{"formula": "amorphous In-Ga-Zn oxide (In:Ga:Zn = 1:3:2)", "case": "Ga atom (bonded to 4 O; 3.13 Å from the defect) at interstitial H (charge -1; as a hydroxyl; nearest metals Zn at 2.4 Å, Zn at 2.5 Å, Zn at 2.8 Å, In at 2.9 Å and Ga at 2.9 Å)", "xc": "r2SCAN", "remark": "such values missed their lab check; a learned potential made the glass; metals trap two of the electrons, and in HSE06 such forms are almost never as stable as charge +1", "⁷¹Ga quadrupolar coupling constant C_Q [MHz]": -12.4, "ηQ": 0.26}
{"formula": "BHCl2 adsorbate on W(110)", "xc": "rev-vdW-DF2", "zero-point energy change on adsorption (ΔZPE) [eV]": 0.01, "sum of net atomic Bader charges over the adsorbate [e]": -0.82, "work function shift on adsorption at 1 adsorbate per 1.14 nm² [eV]": -0.24, "highest unscaled harmonic adsorbate frequency ω_max [cm⁻¹]": 1919}